We ran OFR2 on Hf substituting for Ta in Ta4Mo5 (I4/mmm) (1 in 12) and found that its near-Fermi-level density of states (DOS, window half-width ≈ 0.4 eV) is 0.717 states/eV per atom. We ran r²SCAN+rVV10 on neutral Sn_Ge (next to 3 Ge and 1 Sn) in SnSiGe2 (Pm, No. 6) (32-atom supercell, referenced to the pure elements) and found that its ΔE_f is 0.03 eV. We ran SevenNet-l3i5 (machine-learned potential) on the (110) ScIrCoSn surface (F-43m, No. 216) (film thickness 8.9 Å) and found that its surface formation energy is 1.12 J/m². When Au_Hg in Mg2CdHgSe4 (I-42m, No. 121) (1/4 substitution) is calculated with r²SCAN0, the theoretical width of the largest electronic gap close to E_F is 1.397 eV, the theoretical energy separation between the highest filled and lowest empty states is 0.000 eV and the highest spin moment of any atom is 0.231 μ_B.